Simulation summary

When the reaction Si-H + H2O → Si-OH + H2 of one molecule with one Si-H bond in amorphous H12Si108 (a-Si:H, 10 at.% H) (at one 1.5 Å bond picked for a low transition state, with the attacked Si bonded to H at 1.50, Si at 2.30, Si at 2.32 and Si at 2.32 Å, and the leaving H to 1 Si) is calculated with PBE0-D3(BJ) on r2SCAN+rVV10 geometries (remark: the same calculation in r2SCAN+rVV10 missed its lab check on reaction energies; a learned potential made the glass; some cells of the glass have a lower form), the reaction energy (relative to the gas-phase molecule and pristine glass, by-product in the gas phase, negative if exothermic) is -0.62 eV. We ran HSE06-D3(BJ)//r2SCAN+rVV10 on the reaction O-H* + Hf(NMe2)4 → O-Hf(NMe2)3* + HNMe2 (Hf(NMe2)4 = tetrakis(dimethylamido)hafnium) at a full inhibitor layer of butanal (bound by butanal + H* → C4H9O*; 3.0 per nm²), less one molecule per cell, on hydroxylated monoclinic ZrO2(-111) facet bearing 4.5 bridging OH groups per square nanometer (1.33 nm² of surface per supercell) (remark: not checked against measurements; the separated products may be too high) and found that its overall energy change of reaction from isolated reactants to isolated products is -2.63 eV. We ran rev-vdW-DF2 on the CH2N(a) → HCN(a) + H(a) step on the C49-TiSi2(021) slab terminated by Si (bulk cell with a < c < b) (remark: not checked against measurements) and found that its ΔE of reaction with adsorbates at infinite separation is 0.21 eV. When the reaction C2H6* → C2H5* + H* on Si-terminated tetragonal MoSi2(112) is calculated with RPBE//rev-vdW-DF2 (remark: not checked against measurements), the ΔE of reaction with adsorbates at infinite separation is -0.65 eV. When the dissociation of adsorbed RuF into adsorbed Ru and F on Ru(0001) with 5.9 preadsorbed I atoms per nm² (slab area 1.02 × 10⁻¹⁴ cm² per cell) is calculated with r2SCAN+rVV10//rev-vdW-DF2 (remark: this method puts whole depositions too far uphill), the ΔE of reaction with adsorbates at infinite separation is 0.05 eV. We ran optB88-vdW//r2SCAN+rVV10 on the reaction O-[C5H13O2Si]* + Ru(EtCp)(dmpd) → O-Ru(EtCp)* + [C5H13O2Si]dmpd (Ru(EtCp)(dmpd) = (2,4-dimethylpentadienyl)(ethylcyclopentadienyl)ruthenium) at a full inhibitor layer of trimethoxy(propyl)silane (bound by Si(nPr)(OMe)3 + H* → SiC5H13O2* + CH4O; 2.8 per nm²), less one molecule per cell, on amorphous SiO2 with 4.1 OH per nm² (1.45 nm² cell) (remark: not checked against measurements; one patch of a glass that a learned potential made; the separated products may be too high; the slab has a lower form) and found that its overall energy change of reaction from isolated reactants to isolated products is 2.74 eV. We ran rev-vdW-DF2//r2SCAN+rVV10 on the reaction Ti(NMe2)4 → Ti(NMe2)3* + NMe2* (with further changes of bonds; Ti(NMe2)4 = tetrakis(dimethylamido)titanium) on Cu2O(100) slab with 5.6 bridge-bonded OH per nm² (native Cu oxide model) (1.43 nm² of surface per supercell) (remark: not checked against measurements; other bonds change too) and found that its E(adsorbed products) − E(separated reactants) is -1.71 eV. We ran rev-vdW-DF2 on the surface step SiI3OC(CH3)(CHC(CH3)(O))* → acac* + SiI3* on the Co/Si-terminated CoSi(100) surface (acac: acetylacetonate) (remark: not checked against measurements; a lower, chelated state may have been missed) and found that its ΔE of reaction with adsorbates at infinite separation is -1.21 eV. We ran r2SCAN+rVV10//rev-vdW-DF2 on the reaction Ni(acac)* → Ni* + acac* on Al/Ni-terminated NiAl(110) (acac: acetylacetonate) (remark: this method puts whole depositions too far uphill) and found that its ΔE of reaction with adsorbates at infinite separation is 0.62 eV. We ran optB88-vdW//r2SCAN+rVV10 on the reaction Hf(NMe2)4 → C8H23HfN4* + H* (by C-H scission; Hf(NMe2)4 = tetrakis(dimethylamido)hafnium) at a full inhibitor layer of 1,3-diisopropylimidazol-2-ylidene (bound by IiPr → C9H15N2* + ½ H2; 1.3 per nm²), less one molecule per cell, on clean W(110) surface (1.48 nm² of surface per supercell) (remark: not checked against measurements; its electronic state is in doubt) and found that its E(adsorbed products) − E(separated reactants) is -3.07 eV. We ran rev-vdW-DF2 on the reaction HfBr* → Hf* + Br* on Si-terminated HfSi(210) (axes b < c < a) (remark: this method puts whole depositions too far uphill) and found that its ΔE of reaction with adsorbates at infinite separation is 0.97 eV. We ran r2SCAN+rVV10//rev-vdW-DF2 on the reaction Al(C2H5)3Cl* + TiCl3* → Al(C2H5)2Cl* + Ti(C2H5)Cl3* on Al-terminated Al3Ti(110) (remark: this method puts whole depositions too far uphill; may include the slab's own magnetism) and found that its ΔE of reaction with adsorbates at infinite separation is -0.63 eV. We ran rev-vdW-DF2 on the reaction SiClN(C(CH3)(NCH3))(CH3)* → Me-amd* + SiCl* on Sc/Si-terminated ScSi(010) (axes c < a < b) (Me-amd: N,N'-dimethylacetamidinate) (remark: not checked against measurements; the program warned about an electronic state; a bond is so stretched that an adsorbate may be little more than its pieces) and found that its ΔE of reaction with adsorbates at infinite separation is -1.05 eV. When the surface dissociation step Ti(NH2)Cl2* + * → Ti(NH)Cl2* + H* on N/Ti-terminated TiN(100) is calculated with rev-vdW-DF2 (remark: this method puts whole depositions too far uphill), the ΔE of reaction with adsorbates at infinite separation is 0.43 eV. When the dissociation of SiI2N(C(CH3)(NCH3))(CH3)* into SiIN(C(CH3)(NCH3))(CH3)* and I* on Si-terminated IrSi(011) (b < a < c setting) is calculated with optB88-vdW//rev-vdW-DF2 (remark: not checked against measurements), the ΔE of reaction with adsorbates at infinite separation is -0.78 eV. We ran RPBE//rev-vdW-DF2 on the reaction BHOC(CH3)(CHC(CH3)(O))* → acac* + BH* on Rh(211) (acac: acetylacetonate) (remark: not checked against measurements; a bond is so stretched that an adsorbate may be little more than its pieces) and found that its ΔE of reaction with adsorbates at infinite separation is -0.37 eV.